Computed values

Task: estimate the r2SCAN+U result for rhombohedral MgFeO3 in R-3, no. 148.
Answer: VB1–VB2 splitting in the spin channel of the VBM 0.00 eV

Q: What does r2SCAN+U give for orthorhombic lithium nickel phosphate in Cmcm, no. 63?
A: The VB1–VB2 splitting in the spin channel of the VBM is 0.31 eV.

Task: estimate the r2SCAN result for monoclinic BaRuO4 in P2_1/c, no. 14.
Answer: VB1–VB2 splitting in the spin channel of the VBM 0.00 eV

Q: What does r2SCAN give for breathing pyrochlore CuGaCr4S8?
A: The VB1–VB2 splitting in the spin channel of the VBM is 0.00 eV.

Task: estimate the r2SCAN+U result for TlFeBr2F in P4/mmm.
Answer: VB1–VB2 splitting in the spin channel of the VBM 0.84 eV

Q: What does r2SCAN give for monoclinic Ba3O2(PO4) in Cm, no. 8?
A: The VB1–VB2 splitting in the spin channel of the VBM is 0.02 eV.

Task: estimate the r2SCAN+U+rVV10 result for monoclinic Tl2MnBr4 in P2_1/m, no. 11.
Answer: VB1–VB2 splitting in the spin channel of the VBM 0.00 eV

Q: What does r2SCAN give for Sr2PtIrO6 in C2/m?
A: The VB1–VB2 splitting in the spin channel of the VBM is 0.52 eV.

Task: estimate the r2SCAN+U+rVV10 result for monoclinic FeGaCl5 in C2/c, no. 15.
Answer: VB1–VB2 splitting in the spin channel of the VBM 0.38 eV

Task: estimate the r2SCAN+rVV10 result for triclinic C14H32B2MnO18 in P-1, no. 2.
Answer: VB1–VB2 splitting in the spin channel of the VBM 0.30 eV and splitting between the highest spin-up and highest spin-down valence states 1.80 eV

Q: What does r2SCAN+U give for CaCo3O(PO4)3 in P21/m?
A: The VB1–VB2 splitting in the spin channel of the VBM is 0.00 eV.

Q: What does r2SCAN+U give for tetragonal Mg30NiNbO32 in P4/mmm, no. 123?
A: The VB1–VB2 splitting in the spin channel of the VBM is 0.00 eV.